Computed values

RuPSe [P21/c], (010) surface, 8.9 Å film by DFT (PBEsol) -> γ_surf 1.41 J/m²
Mg2Y4MnCrB2 [I4/mmm] by SCAN+rVV10 (remark: doubtful: it includes the strain energy of another functional's geometry) -> E_form -0.11 eV per atom
intermetallic Sr2Au4InGa3 [P-4m2], V_Au (q = 0) (site 1 of 3), 30-atom host supercell, chemical potentials taken from the elemental phases by WC (remark: doubtful: it includes the strain energy of another functional's geometry) -> ΔEf 1.28 eV
barium silver oxide BaAgO2 [P4/mmm], Ag_Ba (q = 0), 32-atom host supercell, chemical potentials taken from the elemental phases by DFT-LDA (remark: doubtful: it includes the strain energy of another functional's geometry) -> ΔEf 7.81 eV
Mg2Rh6C [Fm-3m], B substituting for C, 1 in 4 by r2SCAN-L (remark: doubtful: it includes the strain energy of another functional's geometry) -> substitution energy E_sub -0.68 eV
lithium strontium tin selenide Li2SrSnSe4 [I-42m], Li_i (q = 0), 32-atom host supercell, chemical potentials taken from the elemental phases by r2SCAN meta-GGA -> ΔEf 0.20 eV
intermetallic Ta5VMo4 [P4/mmm], (110) surface plane, 4.5 Å thin film by DFT (PBEsol) -> workfunction 4.56 eV
intermetallic Ba2Mg2Ga [P-1], Cd_Ga, 1 in every 6 substituted by optB88-vdW (remark: doubtful: it includes the strain energy of another functional's geometry) -> substitution energy E_sub 0.28 eV
titanium tantalum niobium carbide TiTa2Nb2C4 [Cm] by HSE06 hybrid DFT -> near-Fermi-level density of states (DOS, window half-width ≈ 0.4 eV) 0.309 states/eV per atom
NdGa6 [P4/nbm], neutral Ga vacancy (5-fold site), 28-atom cell by DFT (PBEsol) -> average outward movement of the atoms coordinating the defect site -0.475 Å, largest host-atom relaxation distance 0.646 Å
RuZn2Si [P63/mmc], (10-10) surface, 10.3 Å film by r2SCAN+SOC (remark: doubtful) -> near-Fermi-level density of states (DOS, window half-width ≈ 0.2 eV) 0.410 states/eV per atom
NiSeS [P2_13], Pd_Ni, 1 in every 8 substituted by HSE06 hybrid DFT (remark: doubtful: it includes the strain energy of another functional's geometry) -> substitution energy E_sub 0.01 eV
intermetallic YRhAl5 [P4/mmm], Y_Al (q = 0) (11-fold site), 56 atoms/cell by mBEEF (remark: doubtful) -> near-Fermi-level density of states (DOS, window half-width ≈ 0.4 eV) 0.265 states/eV per atom
Ba2LaTi2O7 [I4/mmm], neutral Ti vacancy, 24-atom cell, from the pure elements by DFT (PBEsol) -> ΔEf 9.25 eV
SbIn3S6 [P2_1/m] by PET-OMAD-S (machine-learned potential) -> V/N 22.8 Å³ per atom
hafnium cobalt antimonide Hf5Co2Sb [Fmmm], Hf_Co (q = 0), 32 atoms/cell by r2SCAN meta-GGA -> near-Fermi-level density of states (DOS, window half-width ≈ 0.4 eV) 0.882 states/eV per atom
intermetallic Ba2Rh2Zn [R-3m], (11-20) surface plane, 8.9 Å thin film by r2SCAN meta-GGA -> γ_surf 0.65 J/m²
Pd2AgB [R3m] by DFT (PBEsol) -> near-Fermi-level density of states (DOS, window half-width ≈ 0.4 eV) 0.260 states/eV per atom
intermetallic Sr3MgIn [Cmcm], (001) surface plane, 8.7 Å thin film by r2SCAN meta-GGA -> average nearest-neighbor distance ⟨dNN⟩ 3.496 Å, film thickness t from the outermost nuclear positions 6.048 Å, shortest nearest-neighbor distance 3.421 Å
Hf2TiSSe5 [P3m1], Br_S, 1 in every 4 substituted by rVV10 -> near-Fermi-level density of states (DOS, window half-width ≈ 0.4 eV) 0.330 states/eV per atom
Ca5Ge3H [Fmmm], Si_Ge (9-fold site), 1 in every 12 substituted by HSE06 hybrid DFT -> near-Fermi-level density of states (DOS, window half-width ≈ 0.4 eV) 0.414 states/eV per atom
ordered Sc0.5Al0.5N [P4/nmm], (101) surface plane, 11.5 Å thin film by HSE06 hybrid DFT -> γ_surf 2.97 J/m²
ordered In0.5Ga0.5As [Amm2] by PET-MAD-S 1.6 (machine-learned potential) -> V/N 21.6 Å³ per atom
lanthanum nickel telluride La5NiTe2 [Pbam], (010) surface plane, 6.3 Å thin film by DFT-LDA -> workfunction 3.13 eV